DFT results

crystal, system, theory, remark, result
bare TiN(100), "MoO2Br2 adsorbed on a full inhibitor layer of bis(dimethylamino)dimethylsilane (bound by SiMe2(NMe2)2 → SiC4H12N* + C2H6N*; 1.1 per nm²), less one molecule per cell,, 1.78 nm² cell", transition-state theory on optB88-vdW//r2SCAN+rVV10, not checked against measurements; its electronic state is in doubt; with estimated vibrations, "E_a(molecular desorption, 400 °C) in the Arrhenius rate law 4.51 eV; log10 of the molecular desorption rate constant in s⁻¹ at 250 °C -24.4; log10 of the molecular desorption rate constant in s⁻¹ at 400 °C -14.7; log10 of the molecular desorption rate constant in s⁻¹ at 550 °C -8.6"
bare Cu(111) surface, "RuO4 adsorbed on a full inhibitor layer of diethyl sulfide (bound by Et2S → C4H9S* + ½ H2; 2.7 per nm²), slab cell with a surface area of 1.48 nm²", transition-state theory on r2SCAN+rVV10, "not checked against measurements; the inhibitors move aside, over an unknown barrier; with estimated vibrations", "E_a(molecular desorption, 250 °C) in the Arrhenius rate law 3.71 eV; log₁₀ of the Arrhenius prefactor for desorption of the intact molecule, in s⁻¹, at 250 °C 17.0; log10 of the molecular desorption rate constant in s⁻¹ at 150 °C -27.2; log10 of the molecular desorption rate constant in s⁻¹ at 250 °C -18.7; log10 of the molecular desorption rate constant in s⁻¹ at 350 °C -13.0"
OH-terminated amorphous Al2O3 (7.2 OH nm⁻²), "dicarbonyl(cyclopentadienyl)cobalt adsorbed, slab cell with a surface area of 1.11 nm²", transition-state theory on optB88-vdW//r2SCAN+rVV10, not checked against measurements; includes a surface proton's move; one patch of a glass that a learned potential made; the slab has a lower form, "E_a(molecular desorption, 250 °C) in the Arrhenius rate law 0.84 eV; log10 of the molecular desorption rate constant in s⁻¹ at 150 °C 8.0; log10 of the molecular desorption rate constant in s⁻¹ at 250 °C 9.9; log10 of the molecular desorption rate constant in s⁻¹ at 350 °C 11.2; log10 of the molecular desorption rate constant in s⁻¹ at 450 °C 12.1"
OH-terminated amorphous SiO2 (4.1 OH nm⁻²), "bis(cyclopentadienyl)dihydridomolybdenum adsorbed on a full inhibitor layer of (dimethylamino)trimethylsilane (bound by SiMe3(NMe2) + H* → SiC3H9* + C2H7N; 2.8 per nm²), less one molecule per cell,, slab cell with a surface area of 1.45 nm²", transition-state theory on rev-vdW-DF2//r2SCAN+rVV10, not checked against measurements; one patch of a glass that a learned potential made; the slab has a lower form; with estimated vibrations, "E_a(molecular desorption, 250 °C) in the Arrhenius rate law 0.55 eV; log10 of the molecular desorption rate constant in s⁻¹ at 150 °C 10.4; log10 of the molecular desorption rate constant in s⁻¹ at 250 °C 11.7; log10 of the molecular desorption rate constant in s⁻¹ at 350 °C 12.5"
amorphous Si3N4 with 4.3 NH2 and 4.3 NH per nm², "RuO4 adsorbed on a full inhibitor layer of acetylacetone (enol) (bound by Hacac + NH2* → C5H7O2* + NH3; 3.4 per nm²), 1.16 nm² cell", transition-state theory on HSE06-D3(BJ)//r2SCAN+rVV10, not checked against measurements; one patch of a glass that a learned potential made; the slab has a lower form; with estimated vibrations, "E_a(molecular desorption, 250 °C) in the Arrhenius rate law 0.29 eV; log10 of the molecular desorption rate constant in s⁻¹ at 150 °C 11.9; log10 of the molecular desorption rate constant in s⁻¹ at 250 °C 12.6; log10 of the molecular desorption rate constant in s⁻¹ at 350 °C 13.0"
bare Mo(110), "GaCl3 adsorbed on a full inhibitor layer of (dimethylamino)trimethylsilane (bound by SiMe3(NMe2) → SiC5H14N* + ½ H2; 2.0 per nm²), 1.54 nm² cell", transition-state theory on rev-vdW-DF2//r2SCAN+rVV10, not checked against measurements; with estimated vibrations, "E_a(molecular desorption, 250 °C) in the Arrhenius rate law 1.76 eV; log10 of the molecular desorption rate constant in s⁻¹ at 150 °C -3.7; log10 of the molecular desorption rate constant in s⁻¹ at 250 °C 0.3; log10 of the molecular desorption rate constant in s⁻¹ at 350 °C 3.0"
bare Ru(0001) surface, "(1,3-cyclohexadiene)(p-cymene)ruthenium adsorbed on a full inhibitor layer of acetylacetone (enol) (bound by Hacac → C5H7O2* + ½ H2; 2.5 per nm²), slab cell with a surface area of 1.57 nm²", transition-state theory on r2SCAN+rVV10, not checked against measurements; with estimated vibrations, "E_a(molecular desorption, 250 °C) in the Arrhenius rate law 0.94 eV; log₁₀ of the Arrhenius prefactor for desorption of the intact molecule, in s⁻¹, at 250 °C 18.9; log10 of the molecular desorption rate constant in s⁻¹ at 150 °C 7.8; log10 of the molecular desorption rate constant in s⁻¹ at 250 °C 9.9; log10 of the molecular desorption rate constant in s⁻¹ at 350 °C 11.3"
amorphous HfO2 with 6.7 OH per nm², "tetrakis(tert-butoxo)hafnium adsorbed on a full inhibitor layer of bis(dimethylamino)dimethylsilane (bound by SiMe2(NMe2)2 + H* → SiC4H12N* + C2H7N; 1.7 per nm²), less one molecule per cell,, 1.19 nm² cell", transition-state theory on HSE06-D3(BJ)//r2SCAN+rVV10, not checked against measurements; crowded by its periodic images; one patch of a glass that a learned potential made; with estimated vibrations, "E_a(molecular desorption, 250 °C) in the Arrhenius rate law 1.55 eV; log10 of the molecular desorption rate constant in s⁻¹ at 150 °C 2.4; log10 of the molecular desorption rate constant in s⁻¹ at 250 °C 5.9; log10 of the molecular desorption rate constant in s⁻¹ at 350 °C 8.3"
OH-terminated amorphous Ta2O5 (4.7 OH nm⁻²), "tetrakis(dimethylamido)hafnium adsorbed on a full inhibitor layer of aniline (bound by aniline + OH* → C6H6N* + H2O; 3.9 per nm²), slab cell with a surface area of 1.27 nm²", transition-state theory on r2SCAN+rVV10, not checked against measurements; one patch of a glass that a learned potential made; the slab has a lower form; with estimated vibrations, "E_a(molecular desorption, 250 °C) in the Arrhenius rate law 0.64 eV; log₁₀ of the Arrhenius prefactor for desorption of the intact molecule, in s⁻¹, at 250 °C 19.1; log10 of the molecular desorption rate constant in s⁻¹ at 150 °C 11.5; log10 of the molecular desorption rate constant in s⁻¹ at 250 °C 12.9"
"amorphous WO3 with an OH density of 4.1 nm⁻², as a model of native W oxide", "MoOF4 adsorbed, slab cell with a surface area of 1.46 nm²", transition-state theory on HSE06-D3(BJ)//r2SCAN+rVV10, not checked against measurements; one patch of a glass that a learned potential made, "E_a(molecular desorption, 250 °C) in the Arrhenius rate law 0.87 eV; log10 of the molecular desorption rate constant in s⁻¹ at 150 °C 6.7; log10 of the molecular desorption rate constant in s⁻¹ at 250 °C 8.7; log10 of the molecular desorption rate constant in s⁻¹ at 350 °C 10.0; log10 of the molecular desorption rate constant in s⁻¹ at 450 °C 10.9"
bare W(110) surface, "hexanethiol adsorbed, slab cell with a surface area of 1.13 nm²", transition-state theory on r2SCAN+rVV10, -, "E_a(molecular desorption, 250 °C) in the Arrhenius rate law 2.29 eV; log₁₀ of the Arrhenius prefactor for desorption of the intact molecule, in s⁻¹, at 250 °C 19.0; log10 of the molecular desorption rate constant in s⁻¹ at 150 °C -8.3; log10 of the molecular desorption rate constant in s⁻¹ at 250 °C -3.1; log10 of the molecular desorption rate constant in s⁻¹ at 350 °C 0.4; log10 of the molecular desorption rate constant in s⁻¹ at 450 °C 3.0"
amorphous TiO2 with 4.1 OH per nm², "MoCl5 adsorbed on a full inhibitor layer of butylphosphonic acid (bound by BuPO3H2 + OH* → PC4H10O3* + H2O; 3.4 per nm²), 1.46 nm² cell", transition-state theory on r2SCAN+rVV10, not checked against measurements; one patch of a glass that a learned potential made; with estimated vibrations, "E_a(molecular desorption, 400 °C) in the Arrhenius rate law 0.60 eV; log₁₀ of the Arrhenius prefactor for desorption of the intact molecule, in s⁻¹, at 400 °C 16.5; log10 of the molecular desorption rate constant in s⁻¹ at 250 °C 10.8; log10 of the molecular desorption rate constant in s⁻¹ at 400 °C 12.1; log10 of the molecular desorption rate constant in s⁻¹ at 550 °C 12.9"